Simulation summary

Sc2PdCuAl4 (Amm2) | r2SCAN-L (remark: doubtful: it includes the strain energy of another functional's geometry) | formation energy: -0.61 eV per atom
Ag4Cu3 (I4mm, #107), neutral V_Ag center (next to 8 Ag and 5 Cu), 35-atom cell, Ag-rich growth conditions | r2SCAN meta-GGA | formation energy: 0.97 eV
Pt2Si (P31m, #157), Zn_Pt center (11-fold site), 1 out of 18 | DFT (PBEsol) | substitution energy: 0.30 eV
TiMoS4 (Cm, #8), two-dimensional structure, 1L | BEEF-vdW | electron affinity: 6.35 eV
Ti3B3N (Cmcm), (001) surface, 4.5 Å film | PET-MAD-S 1.6 (machine-learned potential) | surface energy: 3.54 J/m²
CoPt2Cu2 (R3m, #160) | HSE06 hybrid DFT | magnetic moment: 0.46 μB per atom
NbCoSi (F-43m), Fe substituting for Co, 1 in 16 | r2SCAN meta-GGA | lattice constant a: 5.603 Å | mean distance from the doped site to its 8 nearest neighbours: 2.425 Å | change in volume per atom: 0.205 %
LiAuC2 (P-6m2) | HSE06 hybrid DFT | lattice constant a: 3.844 Å | lattice constant c: 5.208 Å | density: 5.680 g/cm³ | mean distance to the nearest neighbour: 1.690 Å | shortest distance between two atoms: 1.235 Å
Ta5Mo (C2/m), (100) surface, 19.6 Å film | r2SCAN meta-GGA | mean distance to the nearest neighbour: 2.757 Å | distance between the film's outermost nuclei: 17.68 Å | shortest distance between two atoms: 2.669 Å
ScGaSi2O7 (C2) | MS2 (remark: doubtful: it includes the strain energy of another functional's geometry) | energy of mixing from Sc2Si2O7 and Ga2Si2O7 in the C2/m structure: 3.294 meV/atom
Y2Ni2Sn, thin (100)-oriented layer, ~7 Å thick, indexed on the ordered crystal's axes | BEEF-vdW | work function: 3.32 eV
AlCu(010) surface (P21/m, #11), 6.0 Å thick film | MS-PBEl | work function: 4.59 eV